DFT results

amorphous Ga0.6Pr0.4O0.91N0.39/GaN heterojunction / r2SCAN (remark: a learned potential made the glass) / insulator mass density ρ: 5.769 g/cc / insulator ε∞: 4.385
amorphous Ca0.5Sn0.5O1.09N0.27/GaN heterojunction / r2SCAN (remark: a learned potential made the glass) / insulator mass density ρ: 4.593 g/cc
amorphous B0.8Si0.2O1.6/Si3Ge heterojunction / r2SCAN (remark: a learned potential made the glass; this method failed its lab check) / insulator mass density ρ: 1.681 g/cc / insulator ε∞: 1.969
amorphous Si0.5Zr0.5O1.22N0.52/GaN heterojunction / r2SCAN (remark: a learned potential made the glass) / insulator mass density ρ: 3.912 g/cc / insulator ε∞: 3.937
amorphous Si0.9Sc0.1O1.95/4H-SiC heterojunction / r2SCAN (remark: a learned potential made the glass) / insulator mass density ρ: 2.341 g/cc / insulator ε∞: 2.259
amorphous Lu0.9Al0.1O1.5/GaP heterojunction / r2SCAN (remark: a learned potential made the glass; this method failed its lab check) / insulator mass density ρ: 8.917 g/cc / insulator ε∞: 3.624
amorphous Hf0.5Ti0.5O1.71N0.19/4H-SiC heterojunction / r2SCAN (remark: a learned potential made the glass) / insulator mass density ρ: 6.417 g/cc / insulator ε∞: 4.848
amorphous Ta1O2.14N0.24 on SiGe3 / r2SCAN (remark: a learned potential made the glass; this method failed its lab check) / insulator mass density ρ: 7.272 g/cc / insulator ε∞: 4.329
amorphous Be0.7Si0.3O1.3/GaN heterojunction / r2SCAN (remark: a learned potential made the glass) / insulator mass density ρ: 2.296 g/cc / insulator ε∞: 2.392
amorphous Y0.7La0.3O1.09N0.27/Si heterojunction / r2SCAN (remark: a learned potential made the glass; this method failed its lab check) / insulator mass density ρ: 5.236 g/cc / insulator ε∞: 4.436
amorphous Si0.8Ga0.2O1.9/GaP heterojunction / r2SCAN (remark: a learned potential made the glass; this method failed its lab check) / insulator mass density ρ: 2.540 g/cc / insulator ε∞: 2.227
amorphous Ga0.9Sn0.1O1.55/4H-SiC heterojunction / r2SCAN (remark: a learned potential made the glass) / insulator mass density ρ: 5.217 g/cc / insulator ε∞: 3.542
amorphous AlSmO3/InAs heterojunction / r2SCAN (remark: a learned potential made the glass; this method failed its lab check) / insulator mass density ρ: 5.323 g/cc / insulator ε∞: 3.332
amorphous Zr0.8Al0.2O1.9 on GaN / r2SCAN (remark: a learned potential made the glass) / insulator mass density ρ: 4.822 g/cc / insulator ε∞: 4.134
amorphous Ta2O5 on monolayer WSe2 / r2SCAN (remark: a learned potential made the glass; this method failed its lab check) / insulator mass density ρ: 6.855 g/cc / insulator ε∞: 3.909
amorphous B0.6Nb0.4O1.9 on 4H-SiC / r2SCAN (remark: a learned potential made the glass) / insulator mass density ρ: 2.667 g/cc / insulator ε∞: 2.859